Y3Ge4 in Cmcm, r2SCAN structure, axes a < b < c by r²SCAN with spin–orbit coupling + Boltzmann transport with a constant mean free path (remark: not checked against measurements) => transverse orbital magnetoresistance ratio averaged over three axes for field times mean free path of 100 T nm 2.6 %, transverse orbital magnetoresistance ratio averaged over three axes for field times mean free path of 1000 T nm 55 %, longitudinal orbital MR (three-axis average, field × mean free path = 100 T nm) 0.64 %, longitudinal orbital MR (three-axis average, field × mean free path = 1000 T nm) 8.0 %
H-terminated InN(0001) apart from the reaction site, reaction NH3(g) + CH3* → NH2* + CH4(g) (exchange with a surface group; the molecule's H atom bonds to the surface group's C atom, and the rest of the molecule stays on the surface) at a surface In atom, three out of four top-layer atoms carry H, as does an In next to the site, 1.30 nm² simulation cell by HSE06-D3(BJ)//r²SCAN+rVV10 (remark: not checked against measurements) => precursor-state adsorption energy before reaction (negative = bound) -1.62 eV, reaction energy from separated reactants to separated products -0.74 eV, pre-desorption reaction energy, from separated reactants to adsorbed products -1.12 eV, product desorption energy 0.38 eV
α-quartz SiO2(0001) with 9.7 geminal silanols per nm², etch step (*O)2Si(OH)2 + HF(g) → (*O)SiF(OH)2 + *OH (HF breaking the Si-O back bond, with a neighbouring group of the surface as the proton's relay), 1.44 nm² cell by RPBE//r²SCAN+rVV10 (remark: not checked against measurements) => adsorption energy of the unreacted molecule (negative = exothermic) -0.29 eV, reaction energy from the separated reactants to the product 0.79 eV, E_rxn at the lowest-energy site found, separated reactants → product 0.07 eV
Cu(111) (clean surface), reaction Ti(NMe2)4 → C8H23N4Ti* + H* (by C-H scission; Ti(NMe2)4 = tetrakis(dimethylamido)titanium), 0.88 nm² periodic slab model by r²SCAN+rVV10 (remark: not checked against measurements) => energy change of reaction from isolated reactants to adsorbed products -1.12 eV
N2O/monolayer MoS2, freestanding, associative (non-dissociative) adsorption at 0.72 nm⁻² by r²SCAN+rVV10 => surface deformation energy 0.00 eV, energy cost of distorting the adsorbate from its free geometry to its adsorbed geometry 0.00 eV, ΔE_int of the deformed adsorbate and slab -0.18 eV, nonlocal correlation contribution to the adsorption energy (dispersion) -0.12 eV, zero-point energy change upon adsorption (ΔZPE) 0.01 eV, highest normal-mode wavenumber of the adsorbate in the harmonic approximation 2334 cm^-1
Al(C2H5)2I adsorbate on Al-terminated γ-TiAl (110) by optB88-vdW//rev-vdW-DF2 (remark: the same calculation in rev-vdW-DF2 missed its lab check; some starts fell apart, so it may be short-lived) => adsorbate binding energy (negative = attractive) -1.48 eV, formation energy w.r.t. Al(s) + CH4(g) + HI(g) + H2(g) 0.14 eV
the reaction SiFI2* → SiI2* + F* on Si-terminated hexagonal MoSi2(10-11) by optB88-vdW//rev-vdW-DF2 (remark: not checked against measurements; an adsorbate has partly split; the surface itself rearranges) => energy of reaction with all species adsorbed separately -0.29 eV
the reaction Al(CH3CH(CH2)CH3)2(Me-amd)* → Al(CH3CH(CH2)CH3)2* + Me-amd* on Al/Rh-terminated RhAl(110), Me-amd: N,N'-dimethylacetamidinate by rev-vdW-DF2 (remark: this method puts whole depositions too far uphill) => energy of reaction with all species adsorbed separately -0.13 eV
Σ9 (221)[1-10] symmetric tilt grain boundary in CsCl-type NiAl by PBEsol + Landauer transport (remark: the same calculation in r2SCAN missed its lab check on pure metals' clean boundaries; a lower structure may exist) => RA 1.06 fΩ m², mean electron reflectivity 53.0 %, G/A (Landauer) 0.4998 ×10¹⁵ S/m²
the reaction SiI3N(C(CH3)(NCH3))(CH3)* → Me-amd* + SiI3* on Ni/Si-terminated NiSi(111), Me-amd: N,N'-dimethylacetamidinate by harmonic transition-state theory on r²SCAN+rVV10//rev-vdW-DF2 (remark: the same calculation in rev-vdW-DF2 missed its lab check on barriers; a lower, chelated state may have been missed; a lower path, on which other bonds change too, may exist; only an estimate, as no saddle converged) => log10 k_fwd (s⁻¹) at 200 °C 3.1, log10 k_fwd (s⁻¹) at 300 °C 4.8, log10 k_fwd (s⁻¹) at 400 °C 6.0
amorphous-phase In2O3, O atom (bonded to 4 In; 2.78 Å from the defect) at an O vacancy holding one H (charge +1; as H on metal; the missing O was bonded to 3 In; nearest metals In at 1.9 Å, In at 2.0 Å, In at 2.9 Å, In at 3.6 Å and In at 3.7 Å) by r²SCAN (remark: such values missed their lab check; a learned potential made the glass) => C_Q (e²qQ/h) of ¹⁷O 2.79 MHz, electric field gradient asymmetry parameter 0.85
adsorbate-free Mo(110) surface, ordered monolayer of the phosphonic acid C11H25O3P (R-PO(OH)2 → RPO3H* + ½ H2, R = undecyl), Γ = 4.77 molecules nm⁻², 1/cell by r²SCAN+rVV10 on rev-vdW-DF2 geometries (remark: this kind of calculation missed its lab check; such changes were mostly too negative) => ΔWF upon coating -2.77 eV
PF3 adsorbate on RuAl(100), Al-terminated by detailed balance with unit sticking on r²SCAN+rVV10//rev-vdW-DF2 (remark: the same calculation in rev-vdW-DF2 missed its lab check on binding energies; an adsorbate has partly split; some starts fell apart, so it may be short-lived) => log10(k_des/s⁻¹) at 200 °C -1.1, log10(k_des/s⁻¹) at 300 °C 1.8, log10(k_des/s⁻¹) at 400 °C 3.8
gas-phase electron-impact dissociative ionization e + TaF4(NCO) → TaF3(NCO)⁺ + F + 2e by r²SCAN-D4//ωB97X-D3(BJ) (remark: not checked against measurements) => thermochemical threshold Eth(0 K) 13.12 eV
monoclinic (P21/c) Hf0.5Zr0.5O2 with S on 3.12% of the anion sites, no applied stress, one SQS realization with cell contents Hf16Zr16O62S2 by HSE (remark: not checked against measurements) => mean optical dielectric constant 4.61
Ru(0001) (clean surface), reaction [C6H5N]H* + Hf(NMe2)4 → [C6H5N]Hf(NMe2)3* + HNMe2 (Hf(NMe2)4 = tetrakis(dimethylamido)hafnium) at a full inhibitor layer of aniline (bound by aniline → C6H6N* + ½ H2; 1.9 per nm²), A = 1.57 nm², P = 10 Pa by transition-state theory on r²SCAN+rVV10 (remark: not checked against measurements; with estimated vibrations) => log10 of the site-normalized net reaction rate in s⁻¹ at 150 °C, with competing channels neglected 1.2, log10 of the site-normalized net reaction rate in s⁻¹ at 250 °C, with competing channels neglected -0.3, log10 of the site-normalized net reaction rate in s⁻¹ at 350 °C, with competing channels neglected -1.3